With r²SCAN with HSE06 band edges, we obtain for Pr on Y's site in SrY2O4 [Pnma] (site 4c at 0.08 0.25 0.39, in the growth that favours it most) a formation energy at the VBM for charge state 0 of 0.13 eV, a formation energy at the VBM for charge state -1 of 5.66 eV and a formation energy at the VBM for charge state -2 of 11.34 eV. Calculations on interstitial V in Ba2VN3 [Cmce] with HSE06 (remark: further charges may be stable) yield a trap level E$_{t}$ − E$_{v}$ (5+/3+) of 0.60 eV, a trap depth E$_{c}$ − E$_{t}$ (5+/3+) of 1.80 eV, a trap level E$_{t}$ − E$_{v}$ (3+/2+) of 1.17 eV and a trap depth E$_{c}$ − E$_{t}$ (3+/2+) of 1.24 eV. Calculations on the (110) orthorhombic GeB$_{3}$ surface [Imma, #74] (top layer B, then 2 B, from the bulk band edges) with HSE06 yield an E$_{vac}$ − E$_{VBM}$ of 5.15 eV. With r²SCAN with HSE06 band edges, we obtain for Si substituting for B in tetragonal potassium borohydride a no-phonon line energy for hole trapping by the defect in charge state 0 of 5.13 eV, an E$_{rel}$ (h⁺ capture at q = 0) of 2.41 eV, a mean phonon energy E$_{ph}$ for capture of a hole by the 0 charge state of 100 meV, a lower limit of the Huang-Rhys parameter for hole capture at q = 0 of 24.1, a classical nonradiative hole-trapping barrier (defect charge 0 before capture) of 0.77 eV and an emission maximum assuming radiative hole capture by a center of charge 0 of 2.72 eV.